{"compound": "cyclo[CH(SiI2)CHCHCHCH](a) → cyclo[CH(SiI)CHCHCHCH](a) + I(a) step on a Mo3Si(110) slab with Si termination", "method": "harmonic transition-state theory on optB88-vdW//rev-vdW-DF2", "remark": "the same calculation in rev-vdW-DF2 missed its lab check on barriers", "log10 of the forward rate coefficient in s⁻¹ at 200 °C": 9.3, "log10 of the forward rate coefficient in s⁻¹ at 300 °C": 9.9, "log10 of the forward rate coefficient in s⁻¹ at 400 °C": 10.3, "log10 of the reverse reaction rate per site in s⁻¹ at unit coverages and 300 °C": 11.5}
{"compound": "aqueous conversion of [Si(C4H4O6)(OH)3]⁻ (trigonal bipyramidal, singlet, ligand bound by 1 alcohol O and 1 carboxyl O, protonated at alcohol O and carboxyl O) to [Si(C4H3O6)(OH)2]⁻ (tetrahedral, singlet, ligand bound by 1 alcohol O and 1 carboxyl O, protonated at alcohol O)", "system": "balanced by liquid water; ligand, in any protonation state: L-tartrate", "method": "PBE0-D3(BJ)/SMD//B3LYP-D4 with no outer waters", "remark": "not checked against measurements", "standard-state Gibbs free energy change (25 °C) [kJ/mol]": 16.5}
{"compound": "beta-gallia", "space_group": "C2/m", "system": "Zn_i migration, path: the lowest for long-range travel along one line, charge +2", "method": "HSE06", "remark": "a rival form or path lies close; an unconfirmed saddle; not checked against measurements", "migration volume (positive if pressure raises the barrier) [Å^3]": -3.4, "∂Em/∂ε_biax in the (001) plane, tensile strain positive [meV/%]": -72, "slope of the hopping barrier versus tensile strain for uniaxial loading along [100] [meV/%]": -27}
{"compound": "amorphous mixed oxide of indium, gallium and zinc in the atomic proportions 10:1:1", "system": "O atom (bonded to 3 In and 1 Zn at 1.97 to 2.36 Å), non-defective cell, melt-quench realization 4", "method": "LAK on r2SCAN geometries", "remark": "such values missed their lab check; a learned potential made the glass; the sign means little, as η is near 1", "oxygen-17 quadrupolar coupling C_Q [MHz]": -1.37}
{"compound": "amorphous Al2O3 with 7.2 OH per nm²", "system": "reaction SiMe3(NEt2) → SiMe3* + NEt2* (SiMe3(NEt2) = (diethylamino)trimethylsilane), 1.11 nm² cell", "method": "ωB97M-V//r2SCAN+rVV10", "remark": "not checked against measurements; one patch of a glass that a learned potential made; the slab has a lower form", "energy change from isolated reactants to adsorbed products, surface annealed [eV]": -1.00}
{"compound": "magnesia", "system": "substitutional P impurity at the O site, charge 0, spin 1/2, about D3d symmetry, nucleus: O with 6 Mg at 2.09 to 2.10 Å, 5.95 Å from the atom with the most spin, mean of 6 alike", "method": "HSE06", "¹⁷O principal hyperfine coupling constant (smallest in magnitude) [MHz]": -0.21, "intermediate-magnitude principal value of the ¹⁷O hyperfine tensor [MHz]": -0.23, "principal component of A(¹⁷O) with the largest absolute value [MHz]": -1.17, "core contribution to the ¹⁷O Fermi contact term [MHz]": 0.21}
{"compound": "bare tungsten(110)", "system": "bis(cyclopentadienyl)dihydridomolybdenum adsorbed on a full inhibitor layer of butanethiol (bound by BuSH → C4H9* + S* + ½ H2; 2.7 per nm²), less one molecule per cell,, 1.48 nm² supercell, gas pressure 10 Pa", "method": "transition-state theory on rev-vdW-DF2//r2SCAN+rVV10", "remark": "not checked against measurements; with estimated vibrations", "log10 θeq of the intact molecule at 250 °C, neglecting reactions": 0.0}
{"compound": "a-InGaZnO4 (6.9 OH/nm²)", "system": "Cl atom (bonded to In; accepting an H bond from O; one of 2 alike) of intact adsorbed InCl3, adsorbed at an areal density of 0.86/nm²", "method": "PBEsol ΔSCF on r2SCAN+rVV10 geometries", "remark": "not checked against measurements; one small patch, and a learned potential made the glass; the surface is metastable, as it has a lower form; partly dissociated, with a bond stretched by over 18%; a bond of the surface opens", "ΔEB(Cl 2p3/2) relative to In-bonded Cl in InCl3 gas [eV]": -2.34}
{"compound": "hydrogenated amorphous silicon, with 10% H (modelled as H12Si108)", "system": "one H2 molecule, at one cell's bottleneck, centred 2.23 Å from the nearest atom of the undisturbed glass, closest contact H to Si 2.25 Å", "method": "r2SCAN+rVV10", "remark": "not checked against measurements; a learned potential made the glass; for the intact gas, which may also react with the glass; the gas only turns or shifts at the saddle; the barrier is only a lower bound for its path", "bottleneck energy of the easiest permeation path through the glass, relative to the permeant in vacuum [eV]": 1.41, "migration energy Em (deepest site to the peak of the lowest-barrier path across the glass) [eV]": 1.25, "change in the permeation barrier due to zero-point motion [eV]": 0.08}
{"compound": "beta-trisilicon tetranitride", "space_group": "P63/m", "system": "Ge–C complex (Ge_Si–C_N), charge state +1, C1 symmetry", "method": "RPBE at r2SCAN's lattice", "length of the defect's C-N bond [angstrom]": 1.654}
{"compound": "a free-standing (111) film of 5 cation layers cut from monoclinic (P21/c) HfO2", "system": "at -3% biaxial strain, bare", "method": "r2SCAN+rVV10", "remark": "not checked against measurements; the k-mesh can miss a band edge", "mean ionization potential (IP) of the top and bottom surfaces [eV]": 7.37, "Eea averaged over the two sides [eV]": 2.44, "calculated bandgap energy (counting any surface states) [eV]": 4.93}
{"compound": "F on O's site in amorphous In-Zn oxide (In:Zn = 2:1)", "system": "charge +1, as a fluoride ion, with F bonded to Zn at 1.99 Å, Zn at 2.18 Å, In at 2.29 Å, In at 2.36 Å", "method": "r2SCAN", "remark": "a learned potential made the glass", "ω_max of the defect (harmonic, host fixed) [cm^-1]": 396, "Bader charge q_Bader of that F [e]": -0.80}